r2SCAN run on Rh2CrCd in P4/mmm (remark: doubtful: a missing or small moment may come from starting with too little spin, or none) finished: mass per unit volume = 10.68 g/cm³, unit-cell parameter a = 2.782 Å, unit-cell parameter c = 7.441 Å
PET-OMat-S+D3(BJ) (machine-learned potential) run on HfAg2TeO6 in Fm-3m finished: shear modulus (VRH average) = 80.39 GPa, Young's modulus (Voigt–Reuss–Hill average) = 209.8 GPa, elastic constant C11 = 355.6 GPa, elastic constant C12 = 90.93 GPa, elastic constant C44 = 56.90 GPa, Poisson's ratio (Voigt–Reuss–Hill average) = 0.305
PBEsol run on Mg5CaSe6 in C2/m, (100) in-plane biaxial strain of -0.8% finished: average volume per atom = 21 Å³ per atom
r2SCAN run on Ag2Li7 in P-31m finished: bulk modulus B = 24 GPa
PBEsol run on ordered In0.5Ga0.5F3 in R-3 finished: average volume per atom = 13 Å³ per atom
TASK run on Ti2Sb2TeSe in Imm2, at 0.5 GPa finished: theoretical electronic band gap = 0.0 eV
PBEsol run on AgHfSi2 in P4/nmm finished: elastic constant C33 = 185.5 GPa, elastic constant C44 = 83.92 GPa, Poisson's ratio (Voigt–Reuss–Hill average) = 0.262, polycrystalline P-wave velocity = 5.218 km s⁻¹, shear sound speed (polycrystalline) = 2.962 km s⁻¹, ΘD (elastic) = 387.2 K
r2SCAN run on InHf3O in Cmcm, (001) in-plane biaxial strain of +3% finished: density of electronic states g(E) within roughly 0.2 eV on either side of the Fermi level = 0.489 states/eV per atom, average of the two in-plane principal stresses (tension taken as positive) = 6.085 GPa
WC run on TaAlCa2O6 in Fm-3m finished: theoretical electronic band gap = 3.6 eV
MACE-MPA-0 (machine-learned potential) run on ordered Ti2Zn0.5Cd0.5 in Pmmn finished: minimum optical phonon frequency ω_min at the Γ point (imaginary modes negative) = 78.34 cm⁻¹
HSE06 run on HgZn4S2Te3 in Cm finished: heat of formation = -0.6 eV per atom
PBEsol run on K4CuAgSbBi in Cm, +1.5% uniaxial deformation along [001], cell otherwise fixed finished: average electron effective mass = 0.24 m_e
r2SCAN run on Pt3CdMgSi in R3m finished: density of electronic states g(E) within roughly 0.2 eV on either side of the Fermi level = 0.202 states/eV per atom
PBEsol+DMFT run on VNiAs in Pnma, +2% uniaxial strain along [100] finished: maximum long-time d-shell magnetic moment in the paramagnetic phase = 0.293 μ_B, largest instantaneous d-shell moment m_inst = 1.944 μ_B, quasiparticle mass renormalisation = 1.367
PBEsol run on Sc5SeS4 in Immm, -1% uniaxial strain along [100] finished: density of electronic states g(E) within roughly 0.2 eV on either side of the Fermi level = 0.530 states/eV per atom, strain-induced change in total energy = 0.591 meV/atom, σ (uniaxial, tension positive) = -1.037 GPa
PBEsol+U+SOC run on fergusonite NbGdO4, (001) in-plane biaxial strain of +3% finished: largest single-site spin moment (m_max) = 6.808 μ_B, max. abs. orbital moment on a single atom = 0.008 μ_B